DFT results

| Formula | Space group | Functional | Remark | Enthalpy of formation [eV/atom] | measured |
|---|---|---|---|---|---|
| Re1 S2 Se2 Sn1 | No. 10 | LDA | doubtful: it includes the strain energy of another functional's geometry | -0.31 | - |
| Ti2WPtSi4 | Pm | PET-OMat-S (machine-learned potential) | - | -0.42 | - |
| Ge6 Ir7 Ti4 | No. 229 | PET-OMat-S (machine-learned potential) | - | -0.58 | - |
| Au1 Ga1 Se1 Te1 | No. 123 | r²SCAN | doubtful: it includes the strain energy of another functional's geometry | -0.04 | - |
| Ge1 N8 Si5 | No. 6 | PBE | doubtful | -0.91 | - |
| Br1 Cd1 Ga1 Se2 | No. 10 | PET-OMat-S (machine-learned potential) | - | -0.45 | - |
| Ca1 O6 Pb1 Zr2 | No. 123 | PBE | doubtful: it includes the strain energy of another functional's geometry | -2.94 | - |
| Au5 K1 | No. 191 | r²SCAN | - | -0.25 | - |
| TaW4Mo3 | Cmmm | PET-OMat-S (machine-learned potential) | - | -0.04 | - |
| Mo1 O3 S6 W2 | No. 65 | LDA | doubtful: it includes the strain energy of another functional's geometry | -0.91 | - |
| Cd2 O6 Si1 Sn1 | No. 225 | r²SCAN | doubtful: it includes the strain energy of another functional's geometry | -1.69 | - |
| GaBNP | P-6m2 | r2SCAN+D4 | - | -0.15 | - |
| Hf2 O9 Pb3 Zr1 | No. 65 | r²SCAN | - | -2.79 | - |
| As1 N1 Pb1 V1 | No. 156 | LDA | - | -0.31 | - |
| Co1 Ni1 Pt1 Ru1 | No. 47 | PBE | doubtful | 0.09 | - |
| Si1 Zr1 | No. 65 | PET-OMat-S (machine-learned potential) | - | -0.56 | Si1 Zr1 (phase not stated): formation enthalpy -155 kJ/mol (298 K) |
| Lu2 O7 Sn2 | No. 12 | PBE | - | -2.31 | - |
| Hg2Sb2Te5 | P-3m1 | r2SCAN+D4 | doubtful: it includes the strain energy of another functional's geometry | -0.10 | - |
| Sn4C3Ge | R3m | PET-OMat-S (machine-learned potential) | doubtful: it includes the strain energy of another functional's geometry | 0.74 | - |
| Ru6MoSi6 | P6/mmm | PBEsol | - | -0.29 | - |
| Ge1 O6 Ti2 | No. 21 | PBE | - | -2.56 | - |
| Al1 In2 N4 Sc1 | No. 12 | PBE | doubtful: it includes the strain energy of another functional's geometry | -0.49 | - |
| Ru6GaSn | P-6m2 | r²SCAN | doubtful: it includes the strain energy of another functional's geometry | 0.14 | - |
| Co1 Hf1 Pd1 Si2 | No. 119 | MACE-MPA-0 (machine-learned potential) | - | -0.71 | - |